Computed values

With optB88-vdW//rev-vdW-DF2, we obtain for the surface reaction Ru(cyclo[CH2CHCHCHCHCH])(CO)3_ads → Ru(CO)3_ads + cyclo[CH2CHCHCHCHCH]_ads on Ru(10-11) (remark: the same calculation in rev-vdW-DF2 missed its lab check; the barrier may be too low, as DFT didn't follow the whole path) a forward activation barrier from the adsorbed reactant of 0.09 eV.
With optB88-vdW//rev-vdW-DF2, we obtain for CH2CCH* → CHCCH* + H* on Mo(110) (remark: the same calculation in rev-vdW-DF2 missed its lab check) a forward activation barrier from the adsorbed reactant of 0.81 eV.
Calculations on the reaction Rh(Cp)* → Rh(cyclo[CCHCHCHCH])* + H* on Rh(111) with rev-vdW-DF2 (remark: this method missed its lab check) yield a forward activation barrier from the adsorbed reactant of 1.13 eV.